Calculated properties

compound; space group; theory; remark; formation enthalpy [eV/atom]
GeBi3SbSe7; P3m1, No. 156; rev-vdW-DF2; -; -0.3
Ag3Hg3Sn2; Pmm2, No. 25; PBE; -; 0.1
Sr2TiSnO6; I4/m, No. 87; PBE; -; -2.6
ordered Na0.5Li0.5GaSe2; C2221, No. 20; r²SCAN; -; -1.0
ordered InP0.5As0.5; Cm, No. 8; PBE+D3(BJ); -; -0.2
YSc2In2N5; Imm2, No. 44; PBE; doubtful: it includes the strain energy of another functional's geometry; -0.9
ordered WSe0.25Te1.75; P3m1, No. 156; LDA; doubtful: it includes the strain energy of another functional's geometry; -0.1
YCo4B; P6/mmm, No. 191; PBEsol; -; -0.3